When an O atom (bonded to 1 In, 1 Ga and 2 Zn at 1.86 to 2.24 Å) in a-InGaZnO4 (cooling rate 3 K/ps) (quenched structure 8, no defects) is calculated with LAK on r2SCAN geometries (remark: such values missed their lab check; a learned potential made the glass), the quadrupole coupling C_Q of ¹⁷O is 2.62 MHz.